[HSE12] monoclinic Ba3WO6 [C2/m], (010) surface, 9.1 Å film: calculated band gap = 3.7 eV
[HSE03] tetragonal Al2SnSe [I-42d]: calculated band gap = 1.4 eV
[BLYP] CoNiAu2Sn8 [I4/mmm]: calculated band gap = 0.0 eV
[DFT-PBEsol] orthorhombic Pt2GeSi [Pmma], (100) surface, 9.8 Å film: calculated band gap = 0.0 eV
[DFT-HSE06] Hf2MnRh [Fm-3m], (110) surface, 9.0 Å film: calculated band gap = 0.0 eV
[r2SCAN+SOC] tetragonal HfZrBi [I4mm], (100) surface, 11.2 Å film: calculated band gap = 0.0 eV
[HISS+SOC] monoclinic Ag2SiTe3 [Cc], (010) surface, 19.9 Å film: calculated band gap = 1.2 eV
[DFT-HSE06] IrPt2, (10-10) film, about 12 Å thick ({211} on the underlying cubic axes): calculated band gap = 0.0 eV